Calculated properties

1T-titanium diselenide in #164 | r²SCAN+D3(BJ) (remark: doubtful) | density of electronic states g(E) within roughly 0.4 eV on either side of the Fermi level 0.236 states/eV per atom
BiSbTe3, freestanding sheet, parallel-stacked bilayer, Te on top of Te | PBE+D3(BJ) | theoretical minimum vertical band gap 0.816 eV
intermetallic TiCoPtAl in #47 | DFT-LDA (remark: doubtful: it includes the strain energy of another functional's geometry) | heat of formation -0.69 eV per atom
intermetallic LuSc in #187 | DFT (PBEsol) (remark: doubtful) | density 7.081 g cm⁻³